| Formula | Case | Theory | Minimum Wiberg index of the W=O bonds | Maximum W–O(oxo) Wiberg bond index (WBI) | Wiberg index W_W–OH | Smallest Wiberg bond order among the W–OH2 bonds | Highest Wiberg bond index (WBI) between W and a coordinated water molecule |
|---|---|---|---|---|---|---|---|
| [WO2(OH)(H2O)3]⁺(aq) | distorted octahedral, singlet | ωB97M-V/SMD//B3LYP-D4 with no outer waters | 1.73 | 1.74 | 0.89 | 0.25 | 0.34 |